DFT results

Compound, Functional, Remark, Result
amorphous As25Se75, r2SCAN with HSE06's shift, a learned potential made the glass, refractive index at a wavelength of 1550 nm 2.730
"a-HfO2–SiO2–Al2O3 (76.7 mol% HfO2, 19.7 mol% SiO2, 3.6 mol% Al2O3)", r2SCAN with HSE06's shift, a learned potential made the glass, calculated Tauc band gap 5.72 eV; refractive index at a wavelength of 633 nm 1.937
"a-La2O3–Al2O3–HfO2–SiO2 (31.3 mol% La2O3, 21.4 mol% Al2O3, 26 mol% HfO2, 21.4 mol% SiO2)", r2SCAN, a learned potential made the glass, static relative permittivity ε_r 15.0
a-Hf0.66Si0.34O1.19N0.54, r2SCAN+rVV10, a learned potential made the glass, density 7.498 g/cm3; elastic modulus 149 GPa; avg. CN of cations 5.38; mean bond distance 2.020 angstrom; E_form -2.79 eV/atom